Ge–Si bond cleavage in Ge(GeH₃)₂(OH)-SiH₃ (a cluster model of SiGe) by F⁻ in aqueous solution, 3 additional explicit water molecules, 1 M etchant, direct pathway without adduct formation by ωB97M-V/SMD//B3LYP-D4 (remark: this method missed its lab check; the change with temperature is unreliable; ωB97M-V's barriers for Ge and SiGe are far above those from measured etch rates) -> Gibbs energy of activation at 80 °C taken as the largest increase from the reactants or any preceding minimum 152.0 kJ/mol, log₁₀(k_TST/s⁻¹) per bond (80 °C, [etchant] = 1 M) -9.6
OH⁻ attack on a Si(OH)₃-OSi(OH)₃ cluster representing SiO₂ with Si–O bond rupture in aqueous medium, explicit solvation by 2 further H2O, 1 mol dm⁻³ etchant, by an associative mechanism by ωB97M-V/SMD//B3LYP-D4 (remark: this method missed its lab check; the change with temperature is unreliable) -> Gibbs energy of activation at 80 °C taken as the largest increase from the reactants or any preceding minimum 45.1 kJ/mol, log₁₀(k_TST/s⁻¹) per bond (80 °C, [etchant] = 1 M) 6.2
oxidation of the Si-Si bond in the silicon cluster model SiH(SiH₃)₂-SiH₃ by aqueous H₂O₂/HCl, 3 extra waters included explicitly, relative to the preassociated etchant at 1 M, single-step oxidation path by ωB97M-V/SMD//B3LYP-D4 (remark: this method missed its lab check; the change with temperature is unreliable) -> Gibbs energy of activation at 80 °C taken as the largest increase from the reactants or any preceding minimum 152.8 kJ/mol, log10 of the pseudo-first-order Eyring rate constant per bond in s⁻¹ at 80 °C and 1 mol/L preassociated etchant -9.7
aqueous cleavage of the Si-O bond of Si(CH3)(OH)2-OSiH3 (a cluster model of a low-k organosilicate) by water (helped by NH4⁺), explicit solvation by 3 further H2O, 1 mol dm⁻³ etchant, by an associative mechanism by ωB97M-V/SMD//B3LYP-D4 (remark: this method missed its lab check; the change with temperature is unreliable) -> Gibbs energy of activation at 80 °C taken as the largest increase from the reactants or any preceding minimum 127.1 kJ/mol, log₁₀(k_TST/s⁻¹) per bond (80 °C, [etchant] = 1 M) -5.9
Si–Si bond-breaking reaction in H2O solution between HF and an edge SiHF-Si unit of the H-saturated Si10 cage representing a silicon (100) facet, explicit solvation by 3 further H2O, 1 mol dm⁻³ etchant, by an associative mechanism by ωB97M-V/SMD//B3LYP-D4 (remark: this method missed its lab check; the change with temperature is unreliable; B3LYP-D4 and ωB97M-V disagree, so the saddle may be misplaced) -> Gibbs energy of activation at 80 °C taken as the largest increase from the reactants or any preceding minimum 81.4 kJ/mol, log₁₀(k_TST/s⁻¹) per bond (80 °C, [etchant] = 1 M) 0.8
aqueous cleavage of the Si-N bond of Si(NH2)3-N(SiH3)2 (a cluster model of silicon nitride) by HO2⁻ (keeping its O-O bond), explicit solvation by 3 further H2O, 1 mol dm⁻³ etchant, by an associative mechanism by ωB97M-V/SMD//B3LYP-D4 (remark: this method missed its lab check; the change with temperature is unreliable; ωB97M-V's Si-N barriers are far below those from measured etch rates) -> Gibbs energy of activation at 80 °C taken as the largest increase from the reactants or any preceding minimum 84.6 kJ/mol, log₁₀(k_TST/s⁻¹) per bond (80 °C, [etchant] = 1 M) 0.3
reaction of water with SiF₃–CH(SiH₃)₂ (model compound for SiC or SiCO) that cleaves the Si–C linkage in aqueous solution, associative pathway in pure water, 3 extra explicit H2O by ωB97M-V/SMD//B3LYP-D4 (remark: this method missed its lab check; the change with temperature is unreliable) -> Gibbs energy of activation at 80 °C taken as the largest increase from the reactants or any preceding minimum 153.0 kJ/mol, log10 of the reaction rate per bond in 1/s from the Eyring equation for pure water at 80 °C -9.8, Gibbs energy of activation at 160 °C taken as the largest increase from the reactants or any preceding minimum 166.6 kJ/mol, log10 of the reaction rate per bond in 1/s from the Eyring equation for pure water at 160 °C -7.1
aqueous-phase reaction of OH⁻ with GeH₂(GeH₃)-GeH₃ (Ge cluster model) that breaks the Ge-Ge bond, 3 additional explicit water molecules, 1 M etchant, direct pathway without adduct formation by ωB97M-V/SMD//B3LYP-D4 (remark: this method missed its lab check; the change with temperature is unreliable; ωB97M-V's barriers for Ge and SiGe are far above those from measured etch rates) -> Gibbs energy of activation at 80 °C taken as the largest increase from the reactants or any preceding minimum 120.1 kJ/mol, log₁₀(k_TST/s⁻¹) per bond (80 °C, [etchant] = 1 M) -4.9